Calculated properties

- triclinic Ag7Cu33 (space group P1): DFT (r2SCAN) ΔHf 0.07 eV/atom
- La4Ir (space group Pbcm): DFT (PBEsol) ΔHf -0.31 eV/atom
- tetragonal Ni2Sc2Sn (space group P4/mbm): DFT (r2SCAN) ΔHf -0.59 eV/atom
- Fe5Al3B2 (space group P4/mbm): DFT (r2SCAN) ΔHf -0.17 eV/atom
- tetragonal AlC2U2 (space group I4/mmm): r²SCAN+rVV10 ΔHf -0.25 eV/atom
- triclinic F12H12HfNbO4 (space group P-1): r²SCAN+rVV10 ΔHf -2.13 eV/atom
- tetragonal ordered Mg0.5Hg0.5Te (space group I-42d): r²SCAN+rVV10 ΔHf -0.58 eV/atom
- Zr3TiO8 (space group I-42m): DFT (r2SCAN) ΔHf -3.62 eV/atom
- orthorhombic Br3CaIn (space group Cmcm): r²SCAN+rVV10 ΔHf -1.68 eV/atom
- CaMg7Zn16As16 (space group C2/m): r²SCANh ΔHf -0.51 eV/atom
- cubic Pb (space group Fm-3m): r²SCAN+rVV10 ΔHf 0.00 eV/atom
- orthorhombic NbPRu (space group Pnma): r²SCAN+rVV10 ΔHf -0.94 eV/atom
- monoclinic AuBaO2 (space group C2/m): DFT (r2SCAN) ΔHf -1.63 eV/atom
- CuPtPSe2 (space group Cmc21): DFT (r2SCAN) ΔHf -0.44 eV/atom
- orthorhombic O16Sn7V (space group Immm): r²SCANh ΔHf -1.96 eV/atom
- hexagonal Cd3Rh2Ti3 (space group P-62m): DFT (r2SCAN) ΔHf -0.42 eV/atom